First-principles data

| formula | space group | system | theory | remark | result | observed |
|---|---|---|---|---|---|---|
| LiCd2InS4 | P2/m | - | HSE06+D3 | - | magnetization M 0.00 μB per atom | - |
| gallium selenate | R-3 | - | r2SCAN+rVV10 | - | ρ_calc 4.16 g/cm3; ΔE vs. competing phases -30 meV atom⁻¹; energy of cohesion 3.93 eV per atom | density = 4.1 g/cm³ (rhombohedral, powder) |
| Bi3SbSe4S4 | Cm | (310) slab | r2SCAN+rVV10 | - | surface energy 0.45 J m-2 | - |
| Ni3InGa2 | P6/mmm | - | r2SCAN | - | formation energy from the elements -0.34 eV per atom | - |
| Sr2TeBr2 | P-3m1 | - | r2SCAN+rVV10 | - | volume per atom 34.9 Å3/atom | - |
| FeCo5Al4 | P4/mmm | (110) surface | r2SCAN | on (110), O next to Al, H to Co | DFT-r2SCAN reaction barrier for H2O dissociation from the adsorbed molecular precursor 0.69 eV; activation barrier Ea for dissociative adsorption of H2O(g) calculated with the r2SCAN functional 0.25 eV; r2SCAN TS energy for H2O dissociation relative to the gas-phase molecule and clean surface 0.25 eV | - |
| Zn4N2ClF | I-42m | - | r2SCAN+rVV10 | - | volume per atom 14.3 Å3/atom | - |
| W2Be | I4/mcm | - | r2SCAN | - | Young's modulus E 426 GPa | - |